Calculated properties

According to LDA, the (001) surface of FeSiO3 [C2/c] (9.9 Å film) has a net moment of 0.80 μB/atom. At the PBE level, the Heusler AlMn₂V (110) surface [Fm3̄m, no. 225] (film 6.2 angstroms in thickness) (remark: doubtful) shows a net moment of 0.87 μB/atom. According to vdW-DF, the NiCoFe (001) surface [P2/m, no. 10] (film 6.1 angstroms in thickness) has a net moment of 1.73 μB/atom. At the r2SCAN level, the NiAs-type chromium monotelluride (112̄0) surface (film 10.1 angstroms in thickness) shows a net moment of 1.96 μB/atom. At the PBEsol level, the AgCo (112̄0) surface [P6̄m2, no. 187] (film 9.3 angstroms in thickness) shows a net moment of 0.87 μB/atom. According to PBEsol, the (110) surface of Heusler MnCo2Si [Fm-3m] (3.9 Å film) has a net moment of 1.12 μB/atom. At the LDA level, CrCo3O8 [R-3m] shows a net moment of 0.20 μB/atom. At the rev-vdW-DF2 level, a sheet of CoNiI4 [C2/m] (2 layers) shows a net moment of 0.48 μB/atom.